DFT results

Calculations on the carbon-zinc pair (CSi–ZnSi) in Si-I (minimum-energy configuration at every charge state) with DD-r2SCAN yield a lowest eigenvalue of the elastic dipole tensor in charge state -1, with the Fermi level at the VBM (positive for lattice expansion) of -19.3 eV, a middle principal elastic dipole moment at charge -1, Fermi level at VBM (sign convention: positive expands the crystal) of -12.5 eV and a maximum principal elastic dipole, charge -1, EF − E_VBM = 0 (positive for expansion) of -9.1 eV. Calculations on the silicon-silicon pair (SiAs–SiAs) in zinc-blende GaAs (space group F-43m, No. 216) (minimum-energy configuration at every charge state) with r2SCAN meta-GGA yield a lowest eigenvalue of the elastic dipole tensor in charge state 0 (positive for lattice expansion) of -9.2 eV, an intermediate principal elastic dipole component, charge 0 (sign convention: positive = expansive) of 2.1 eV and a P1 in the 0 charge state (elastic dipole principal values ordered P1 ≥ P2 ≥ P3, positive for dilatation of the crystal) of 4.2 eV.